Computed values

Si, germanium–zinc defect pair (Ge_Si–Zn_Si), charge +1, spin 3/2, about C3v symmetry, nucleus: Si with 3 Si at 2.35 to 2.36 Å and 1 Ge at 2.39 Å, 3.95 Å from the atom with the most spin, mean of 3 alike / hybrid DFT (HSE06) (remark: the ground state is unsure; probably depends on the cell's size; sensitive to the k-mesh; the isotropic part lacks core polarization) / principal ²⁹Si hyperfine value (smallest in size): 2.35 MHz / principal ²⁹Si hyperfine value (middle in size): 2.35 MHz / principal ²⁹Si hyperfine value (largest in size): -2.60 MHz